DFT results

LiAgSO4 (space group I-4)
functional: MS0
CBM effective mass: 0.64 m₀

Cs2TaBr2I4 (space group C2/m)
functional: GGA-PBEsol
cell volume per atom: 38.7 Å³/atom

CrIr4Ru (space group Amm2)
functional: MACE-MPA-0 (machine-learned potential)
Voigt–Reuss–Hill shear modulus: 190.1 GPa
modulus of elasticity (Hill average): 484.6 GPa
maximum phonon frequency at Γ (simulation cell): 263.8 cm⁻¹
energy of mixing ΔE_mix (reference states: CrRu5 and CrIr5, both in space group Amm2): -48.30 meV per atom
Poisson's ratio (Voigt–Reuss–Hill average): 0.275
longitudinal sound speed in the polycrystalline material: 5.787 km s⁻¹

InVO4-V, Ag_In defect, 1 in 4
functional: GGA-PBEsol
calculated largest eigenvalue gap in the neighborhood of the Fermi level: 0.989 eV
calculated E_LUMO − E_HOMO: 0.000 eV

BaRuIrGe2 (space group I-4m2), V_Ru^{0} defect, 25-atom cell
functional: GGA-PBEsol
average DOS within approximately ±0.4 eV of the Fermi level: 0.431 states/eV per atom

orthorhombic antiperovskite Sr3SiO, As_Si defect, 1 in 8
functional: r2SCAN+rVV10
remark: doubtful
total spin magnetic moment of the cell: 0.493 μ_B
maximum local spin moment: 0.008 μ_B

In2GaP2Sb (space group I-4m2), (100) face, 8.4 Å film
functional: SCAN+rVV10
remark: doubtful: it includes the strain energy of another functional's geometry
surface energy σ: 0.65 J/m^2

Y3Au2Zn, (110) film, about 13 Å thick, with Cu for the outermost Au
functional: HSE
average DOS within approximately ±0.2 eV of the Fermi level: 0.585 states/eV per atom

Mg2AgInSe4 (space group Cm), (010) surface, 8.5 Å film
functional: PET-OMAD-S (machine-learned potential)
surface energy σ: 0.36 J/m^2

CaY2Au3 (space group P4/mmm), Pt_Au defect (14-fold site), 1 in 12
functional: r2SCAN+rVV10
energy of substitution: -0.60 eV

Mo3Cr (space group P4/mmm), (110) face, 4.3 Å film
functional: GGA-PBEsol
surface energy σ: 3.00 J/m^2

Hf2Ni9As (space group P4/mmm), Bi_As defect, 1 in 4
functional: r2SCAN+SOC
remark: doubtful: it includes the strain energy of another functional's geometry
energy of substitution: 1.72 eV

Mn3N, (11-20) film, about 8 Å thick, with Ni for the outermost Mn
functional: GGA-PBEsol
remark: doubtful
nearest-neighbor distance averaged over all atoms: 2.001 Å
separation of the outermost nuclei along the surface normal: 6.500 Å
minimum distance d_min from a substitution site to any atom in the rest of the slab: 1.848 Å

CsTlO2 (space group R-3m), (11-20) surface, 7.1 Å film
functional: WC
valence band maximum below the vacuum level: 4.14 eV

half-Heusler LiZnAs, (110) face, 12.5 Å film
functional: HSE
calculated VBM–CBM gap: 1.58 eV
expt.: bulk LiZnAs (F-43m): band gap = 1.51 eV

LaZnPO (space group P4/nmm), (100) surface, 6.0 Å film
functional: r2SCAN+rVV10
surface energy σ: 1.24 J/m^2

SrAu2SiSe4 (space group I222), (100) face, 13.1 Å film
functional: SCAN+rVV10
valence band maximum below the vacuum level: 5.66 eV

Pd3Au3Ag3InSn5 (space group R3)
functional: PET-OMat-S (machine-learned potential)
maximum phonon frequency at Γ (simulation cell): 172.3 cm⁻¹

V2Ir3Al (space group P4/mmm), (110) face, 7.9 Å film
functional: HSEsol+SOC
electron work function: 4.98 eV

TeS2 (space group C2), sheet, 2 layers
functional: HSE06+D3
cleaving energy: 0.19 J/m^2

Ga8Te3Se4S (space group P1), P substituting for Se (site 3 of 4), 1 in 8
functional: HSE06+D3(BJ)
remark: doubtful
total spin magnetic moment of the cell: 0.500 μ_B
maximum local spin moment: 0.124 μ_B

Sr2Pt3Sn (space group R-3m)
functional: r²SCAN
average DOS within approximately ±0.4 eV of the Fermi level: 0.427 states/eV per atom

Fe5Si3 (space group P6_3/mcm), In_Fe defect (15-fold site), 1 in 20
functional: SCAN+rVV10
remark: doubtful
total spin magnetic moment of the cell: 33.17 μ_B

CaPd3V4O12 (space group Im-3), Mo substituting for V, 1 in 8
functional: GGA-PBEsol
remark: doubtful
energy of substitution: 1.44 eV

CsNa2F3 (space group Immm), (010) face, 9.1 Å film
functional: GGA-PBEsol
surface energy σ: 0.28 J/m^2

Ti2Ni2AlBi (space group I-42d), (110) surface, 10.3 Å film
functional: r²SCAN
remark: doubtful: so small a gap may close between the k-points
calculated VBM–CBM gap: 0.09 eV

Pb2CdTe3 (space group Immm)
functional: r2SCAN+rVV10
cell volume per atom: 31.9 Å³/atom

epsilon-FeSi (space group P213), Ir substituting for Fe, 1 in 16
functional: r²SCAN
remark: doubtful: the cells may be in different spin or electronic states, so their differences needn't come from the stated change
volumetric strain based on volume per atom: 3.972 %

NiCuZnAl (space group F-43m), (110) face, 8.2 Å film
functional: r²SCAN
average DOS within approximately ±0.2 eV of the Fermi level: 0.379 states/eV per atom

Ba2OHI, (100) film, about 12 Å thick (on the ordered crystal's own axes), with Ca for the outermost Ba
functional: GGA-PBEsol
separation of the outermost nuclei along the surface normal: 9.856 Å
minimum distance d_min from a substitution site to any atom in the rest of the slab: 2.159 Å

Rb5CuBiSb (space group R3m)
functional: GGA-PBEsol
cell volume per atom: 39.8 Å³/atom

Ag2ZnSiTe4 (space group I-42m), V_Ag^{0} defect, 32-atom cell
functional: GGA-PBEsol
calculated largest eigenvalue gap in the neighborhood of the Fermi level: 0.237 eV
calculated E_LUMO − E_HOMO: 0.000 eV